Simulation summary

Compound & System & Theory & Remark & Total in-plane IR intensity per cell (both components added) [km/mol] \\
\hline
low-cristobalite SiO2(101) (single-silanol coverage: 4.9 nm⁻²) & band of the O-H stretch of OH bonded to Si and Y (one mode per cell) at the reacting site before the step Y-O-H* + HfCl4 → Y-O-HfCl3* + HCl (earlier: YCp3 binds at O-H and loses Cp as CpH, then H2O replaces the grafted group's Cp with OH, releasing CpH (twice)), simulation cell of 1.6 nm² & DFT (PBEsol) & not checked against measurements; one OH had gained or lost an atom beforehand, which the equation doesn't show; rough, from few k-points & 100 \\